DFT results

[r2SCAN+D4] AlLiSe2 (I-42d): static relative permittivity = 6.9